Computed values

Pd7La3Si4 in C2/m was studied in r²SCAN, where its La 5d projected DOS at the Fermi level (states/eV per La atom) equals 0.55, its La 4f projected DOS at the Fermi level (states/eV per La atom) equals 0.057, its Pd 4d projected DOS at the Fermi level (states/eV per Pd atom) equals 0.23 and its Si 3p projected DOS at the Fermi level (states/eV per Si atom) equals 0.49.

AlCl5 in Cm was studied in r2SCAN+rVV10 shifted to the HSE06 gap, where its refractive index for 589 nm light polarised at an angle of 8° to the a-axis equals 1.61, its index of refraction for b-polarized light (589 nm) equals 1.65 and its index of refraction at 589 nm almost perpendicular to the ab-plane equals 1.87.

YCrGeO5 in Pbam was studied in r²SCAN, where its average spin moment ms per Cr site including the moments it induces equals 2.93 μ_B.

Within r²SCAN, AlPt6Ni5 in C2/m is found to have a resistivity–mean free path product along the worst axis of 11.5 ×10⁻¹⁶ Ω m² and a spin polarisation of the current of 52 %.

Within r2SCAN+rVV10, InCaNaBr6 in P-31c is found to have a mh (∥ ab) of 18 mₑ and a c-axis hole mass mh,c of 1.1 mₑ.

Within r²SCAN, Pd3Sc5 in P63/mcm is found to have a main component Vzz of the EFG tensor at Pd of -2.35 ×10²¹ V/m², an EFG asymmetry parameter η at the Pd site of 0.16, a magnitude of e²qQ/h at the Pd site of 37.5 MHz and a maximum palladium nuclear quadrupole resonance (NQR) frequency of 11.2 MHz.

VS3O9 in Cc was studied in r2SCAN+U, where its K0 equals 32 GPa.

Within r²SCAN, Pb2KCs2Cl7 in I4/mmm is found to have a r2SCAN-calculated gap in the absence of spin-orbit effects of 2.86 eV.

Within r²SCAN, Co4SmB4 in P42/n is found to have a magnitude of e²qQ/h at the B site of 1.17 MHz and a maximum boron nuclear quadrupole resonance (NQR) frequency of 0.611 MHz.

C14H17FN2O2S in P21 was studied in HSE06, where its calculated direct gap Eg^dir equals 4.32 eV and its calculated fundamental gap including spin–orbit effects equals 4.25 eV.

Li8PoO6 in R-3 was studied in HSE06, where its calculated direct gap Eg^dir equals 4.46 eV, its calculated fundamental gap including spin–orbit effects equals 3.56 eV and its calculated direct gap Eg,dir with spin-orbit coupling included equals 3.71 eV.

Zn2Ni3Ba in P6/mmm was studied in r²SCAN, where its interband ε2 at 3 eV equals 12 and its interband ε2 at 5 eV equals 6.5.

SnZnLa in P-6m2 was studied in r²SCAN, where its DOS at the Fermi level (SOC included) equals 0.56 per eV per atom.

Tl3As2Br9 in Cm was studied in r2SCAN+rVV10, where its electron effective mass along the b axis equals 0.29 mₑ, its conduction-band effective mass 12° off the bc-plane normal equals 0.37 mₑ and its effective mass mn* for electrons 12° away from the c axis equals 0.48 mₑ.

Within r²SCAN, Al3Np in Pm-3m is found to have a DOS at the Fermi level of 0.48 per eV per atom.

Within r²SCAN, Ag3BeF5 in I4/mcm is found to have a mn* parallel to the (001) plane of 0.46 mₑ and a me*[001] of 0.49 mₑ.

La4AsP2Se in P2/m was studied in r2SCAN+rVV10, where its elastic stiffness constant C46 equals 21.2 GPa.

Ba4LaIr3O12 in C2/m was studied in r²SCAN, where its elastic stiffness constant C46 equals 8.2 GPa.

Sn3Co2Ti3 in P-62m was studied in r²SCAN, where its ΔEf equals -0.27 eV atom⁻¹.

The Mössbauer hyperfine parameters of 119Sn in SnLa2Te in R-3m was studied in r2SCAN+rVV10, where its δIS (Sn, rel. to CaSnO3 or SnO2) equals 1.99 mm/s, its Sn quadrupole splitting equals -0.06 mm/s, its main component Vzz of the EFG tensor at Sn equals 0.67 ×10²¹ V/m² and its EFG asymmetry parameter η at the Sn site equals 0.00.

Within r²SCAN, La2Pd5Sb3 in Cmc21 is found to have a DOS at the Fermi level (SOC included) of 0.40 per eV per atom.

Cu2La2O5 in Cc was studied in r2SCAN+U, where its ΔEf equals -2.40 eV atom⁻¹.

InNi2Mg2 in Immm was studied in r²SCAN, where its average net Bader charge per Mg atom equals 1.55 e, its average net Bader charge per Ni atom equals -1.32 e and its average net Bader charge per In atom equals -0.47 e.

Within r2SCAN+U, Mn5Zn4Te3O18 in C2/c is found to have an electron effective mass along the b axis of 0.32 mₑ, an effective mass mn* for electrons 16° away from the c axis of 0.34 mₑ and a conduction-band effective mass 16° off the bc-plane normal of 0.35 mₑ.